First-principles data

With r2SCAN+rVV10, we obtain for O at an interstitial site near the interface between the MoS2 monolayer and its amorphous HfO2 overlayer (0.4 Å into the monolayer MoS2 from interface 1, bonded to 3 Hf at charge +1, bonded to 3 Hf at charge -2) (remark: one site in one model; a metastable level in HSE06; the glass itself may hold the carrier; its depth differs with its charge; the same calculation in HSE06 missed its lab check) a trap level E_t(-1/-2) measured from E_V of the MoS2 monolayer of 0.42 eV. With r2SCAN+rVV10, we obtain for an S vacancy near the interface of a-Al2O3 on ML MoS2 (z = 1.5 Å into the MoS2 monolayer, with z = 0 at interface 1) (remark: one site in one model; one charge is only metastable; a broken-symmetry spin state; the same calculation in HSE06 missed its lab check) a trap level E_t(-1/-2) measured from E_V of the MoS2 monolayer of 1.83 eV.